Computed values

Crystal & Space group & System & Functional & Remark & Result \\
\hline
gas-phase electron-impact dissociative ionization IrBr + e⁻ → Br⁺ + Ir + 2e⁻ & - & - & r2SCAN-D4//ωB97X-D3(BJ) & not checked against measurements; includes a large, rough spin-orbit shift & thermochemical threshold energy at 0 K 15.05 eV \\
Cu replacing Mo at the (112)[1-10] STGB in C11b MoSi2 & - & one solute per 0.82 nm² of boundary area & GGA-PBEsol & not checked against measurements & segregation energy from a substitutional site in bulk MoSi2 (negative if bound) (most stable site) -0.55 eV \\
carbon-depositing step CH3C(C)O* → CH3CO* + C* on the (0001) face of ruthenium & - & - & r2SCAN+rVV10//rev-vdW-DF2 & not checked against measurements & reaction energy (each species adsorbed separately) -0.19 eV \\
initially clean β-Si3N4(10-10) with 6.0 Cl/nm² adsorbed & - & reaction HCl(g) → Cl(surface) + 1/2 H2(g), 1.32 nm^2 surface supercell & HSE06//r2SCAN+rVV10 & not checked against measurements; a rebuilt layer, which a real surface needn't reach & mean reaction energy (from zero up to this coverage) -1.12 eV \\
pristine RuAl(110) & - & surface Ru atom (bonded to 6 Al and 4 Ru, and to Cl of the adsorbate; level with the adsorbate-free surface's top heavy atom; one of 2 alike) beside reacted InCl3 (split into ClIn (on Ru) and 2 × Cl (on Al and Ru)), at a coverage of 1.00/nm² & r2SCAN+rVV10 & other products may be lower & shortest bond length Ru-Al 2.53 Å; longest bond length Ru-Al 2.65 Å; shortest bond length Ru-Ru 2.89 Å; longest bond length Ru-Ru 3.09 Å; bond length Ru-Cl (to the adsorbate) 2.49 Å \\
gaseous NiCl2(NHMe2)⁺ & - & quartet, in loosely held pieces, cation of: dichloro(dimethylamine)nickel & ωB97X-D3(BJ) & a ground state's spin is unsure & shortest Ni-Cl distance 2.072 Å; Ni-N distance 3.568 Å \\
niobium arsenide (NbAs) & I41md & isolated 0.68 nm thick (112) slab, asymmetric slab of 6 atomic layers, Nb-terminated top surface & r²SCAN & magnetic here, unlike the bulk, perhaps spuriously & relaxed interlayer spacing (layers 1 and 2 from the top, negative as they have swapped) -0.045 Å; relaxed interlayer spacing (layers 2 and 3 from the top) 2.073 Å; relaxed interlayer spacing (layers 3 and 4 from the top) 0.451 Å \\
LiAg2Al & Fm-3m & relaxed using the r2SCAN functional & r2SCAN + Boltzmann transport with a constant relaxation time & this method missed its lab check on Hall coefficients for a constant mean free path & ordinary weak-field Hall coefficient at 295 K (negative if electron-like) 0.456 ×10⁻¹⁰ m³/C \\
IGZO (InGaZnO4) & P2/m & pair made of a zinc-on-gallium antisite defect and a zinc-on-gallium antisite defect, Ga and Zn ordered in rows, charge 0, spin 1, about C2h symmetry, nucleus: In with 6 O at 2.15 to 2.21 Å, 4.62 Å from the atom with the most spin, mean of 4 alike & HSE & - & quadrupole coupling eQVzz/h of ¹¹⁵In 156 MHz; field-gradient asymmetry η 0.58; net spin on the atom (in its Voronoi cell) 0.000 electrons \\
reaction SiHCl3(a) → SiCl3(a) + H(a) on IrSi(011), Si termination, b < a < c axis convention & - & - & rev-vdW-DF2 & this method missed its lab check & activation barrier from the adsorbed reactant 0.04 eV; energy of the transition state relative to the gas-phase reactant -0.43 eV \\
surface-bound N2 on (210)-oriented TiSi (silicon termination, axial lengths b < c < a) & - & - & rev-vdW-DF2 & this method missed its lab check on binding energies & harmonic free energy of adsorption at 10 Pa (200 °C) 0.38 eV; harmonic free energy of adsorption at 10 Pa (300 °C) 0.60 eV; harmonic free energy of adsorption at 10 Pa (400 °C) 0.81 eV \\
dangling bond on an N atom bonded to three Ga, near SiO2/polar-GaN interfaces & - & 0.8 Å into the GaN from interface 2, the N face, (000-1), of GaN against SiO2, total charge 0, reaction: N• + H2 → N-H + H & HSE & one path at one site in one model; not checked against measurements & reaction energy (final less initial state) -0.46 eV \\
gas-phase dissociative electron attachment e⁻ + AlCl2(OtBu) → AlCl(OtBu)⁻ + Cl & - & - & ωB97M-V//ωB97X-D3(BJ) & not checked against measurements & thermochemical threshold energy at 0 K 3.08 eV \\
the Σ29 (730)[001] symmetric tilt grain boundary in fcc Cu & - & - & r2SCAN + Landauer transport & this method missed its lab check & specific resistance 0.150 fΩ m²; mean electron reflection probability 14.7 %; Landauer conductance per area 0.9830 ×10¹⁵ S/m² \\
beta-gallium(III) oxide & C2/m & interstitial manganese & r²SCAN & - & Bader charge of the Mn atom (defect charge +4) 2.02 e; Bader charge of the Mn atom (defect charge +2) 1.42 e; Bader charge of the Mn atom (defect charge +1) 1.21 e \\
O segregated at the fcc Ir Σ5 (210)[001] symmetric tilt GB & - & 1.21 solute atoms/nm² & RPBE & the same calculation in r2SCAN missed its lab check & segregation energy from its most stable site in bulk Ir (negative if bound) (most stable site) -1.24 eV \\
reaction Rh(C2H4)2Cp(g) + 2 Al(C2H5)3(g) → RhAl(s) + Al(C2H5)2Cp(g) + 5 C2H4(g) + C2H6(g) + H2(g) & - & - & RPBE//rev-vdW-DF2 & this method missed its lab check, putting depositions too far uphill & electronic reaction energy -0.71 eV; reaction free energy with each gas at 1 bar (200 °C) -4.28 eV; reaction free energy with each gas at 1 bar (300 °C) -4.94 eV; reaction free energy with each gas at 1 bar (400 °C) -5.58 eV \\
4H-SiC & P63mc & Y on Si's site, 4H polytype, charge 0, spin 1/2, on the quasi-cubic site of Si, about Cs symmetry, nucleus: Si with 4 C at 1.86 to 1.91 Å, 1.88 Å from the atom with the most spin, mean of 3 alike & r2SCAN on HSE06 geometries & - & net spin on the atom (in its Voronoi cell) -0.001 electrons \\
AlN(0001), with NH2 on three in four of the top Al atoms and NH3 on the rest & - & etch step *Al + *NH2 + HF(g) + H2O(g) → *Al-F + H2O(g) + NH3(g) (HF turning NH2 into NH3, with H2O as the proton's relay), 1.00 nm² cell & transition-state theory on HSE06-D3(BJ)//r2SCAN+rVV10 & not checked against measurements; the polar slab has an unscreened field & log10 of the rate constant of crossing the barrier in s⁻¹ (from an intermediate, 25 °C) -15.2; log10 of the rate constant of crossing the barrier in s⁻¹ (from an intermediate, 250 °C) -3.3; log10 of the rate constant of crossing the barrier in s⁻¹ (from an intermediate, 600 °C) 3.0 \\
tetragonal (P42/nmc) ZrO2 with Ti on 6.25% of the cation sites & - & stress-free, one quasi-random Zr30Ti2O64 cell & r²SCAN & the same calculation in r2SCAN+rVV10 missed its lab check; the cell is held, and may deform if free & mean static permittivity (at fixed strain) 54.9; lowest principal static permittivity (at fixed strain) 18.7; middle principal static permittivity (at fixed strain) 70.9; highest principal static permittivity (at fixed strain) 75.3 \\
Li2AgSn & F-43m & - & RPBE & not checked against measurements & product ρλ of resistivity and mean free path (constant mean free path) 12.7 ×10⁻¹⁶ Ω m² \\
CN-covered Si-terminated ZrSi2(021) (c < a < b setting) & - & cell cross-section 0.92 nm^2 & rev-vdW-DF2 & the surface itself rearranges; lies above a mixture of thinner and denser layers in rev-vdW-DF2 & work function (7.6 per nm²) 5.98 eV; mean Bader charge per adsorbate (7.6 per nm²) -1.52 e; work function (9.8 per nm²) 6.59 eV; mean Bader charge per adsorbate (9.8 per nm²) -1.71 e \\
TiN & Fm-3m & H migration by the interstitial mechanism, no tunneling, under 1 bar of H2, as if the solution stayed dilute and no compound formed & PBEsol + harmonic transition-state theory on rescaled r2SCAN geometries and vibrations & not checked against measurements & log10 of the permeability in atoms/(m s) (100 °C) -16.2; log10 of the permeability in atoms/(m s) (400 °C) -0.4; log10 of the permeability in atoms/(m s) (800 °C) 6.9 \\
Si4O5N2 on (001) silicon & - & Si atom (bonded to 2 O at 1.62 to 1.66 Å and 2 Si at 2.43 to 2.48 Å; 4.4 Å from the defect's centre; 0.5 Å into the Si from the interface) at interstitial H (charge +1; 0.9 Å into the Si from the interface) in a stack & HSE & one small model of the interface & intrinsic-atomic-orbital (IAO) charge of Si (ground state) 1.10 e \\
diamond (carbon) & - & magnesium substitutional, charge +1, spin 3/2, about Td symmetry, nucleus: C with 4 C at 1.52 to 1.55 Å, 2.31 Å from the atom with the most spin, mean of 12 alike & PBEsol on HSE06 geometries & - & isotropic ¹³C hyperfine coupling a 7.74 MHz; axial ¹³C hyperfine coupling b (A∥ = a + 2b) 1.84 MHz; net spin on the atom (in its Voronoi cell) 0.041 electrons \\
N adatom on Rh(111) precovered with 13.9 F atoms per nm² & - & cell cross-section 1.01 nm^2 & rev-vdW-DF2 & this method missed its lab check on clean surfaces & formation energy (against NH3(g) and H2(g)) 2.10 eV; change in adsorption energy from the clean surface (positive if weaker) 1.74 eV \\
bare molybdenum(110) & - & reaction MoOF4 → MoOF3* + F* at a full inhibitor layer of acetylacetone (enol) (bound by Hacac → C5H7O2* + ½ H2; 3.3 per nm²), less one molecule per cell,, lateral cell area 1.54 nm², under 10 Pa of gas & transition-state theory on optB88-vdW//r2SCAN+rVV10 & not checked against measurements; an upper limit; its electronic state is in doubt; with estimated vibrations & log10 of the reaction probability per collision (400 °C) 0.0 \\
bare tungsten(110) & - & trichloro(propyl)silane adsorbed, simulation cell cross-section 1.13 nm² & r2SCAN+rVV10 & - & molecular adsorption energy (negative if bound) -1.00 eV \\
α-Al2O3 & R-3c & Fe on Al's site, charge -1, spin 2, about C1 symmetry, nucleus: Al with 6 O at 1.82 to 1.99 Å, 3.16 Å from the atom with the most spin & HSE & - & quadrupole coupling eQVzz/h of ²⁷Al -3.32 MHz; field-gradient asymmetry η 0.82; net spin on the atom (in its Voronoi cell) 0.002 electrons; net s spin on the atom (in its PAW sphere) 0.001 electrons; net p spin on the atom (in its PAW sphere) 0.001 electrons; net d spin on the atom (in its PAW sphere) 0.001 electrons \\
fcc Rh(111) / one sheet of h-BN / fcc Rh(111) junction & - & listed from the bottom up, matched at 13:16:13 surface cells, strained by up to 1.8%, each crystal's close-packed rows turned from the last one's by 14° then 14°, the two leads aligned, taking the sheet's zigzag rows & r2SCAN+rVV10 & an idealized interface; a layer is distorted or partly rebuilt & net Bader charge per area of the lower Rh 0.3 e/nm²; net Bader charge per area of the h-BN -0.5 e/nm²; net Bader charge per area of the upper Rh 0.2 e/nm² \\
heavily doped SiGe (F-43m) with 1.56% substitution of Si by Bi ([Bi] = 3.7×10²⁰ cm⁻³) & - & ordered alloy, periodically repeated neutral dopants, lattice constants fixed at the undoped r2SCAN values, no SOC & r²SCAN & not checked against measurements & Fermi level above the conduction band edge (undoped host with as many electrons in rigid bands) 0.150 eV; density of states at the Fermi level (undoped host with as many electrons in rigid bands) 3.7e+21 per eV per cm³ \\
zinc-blende GaAs & F-43m & Ca on Ga's site & HSE & a charge may not be stable; not checked against measurements & highest stable charge 1 e \\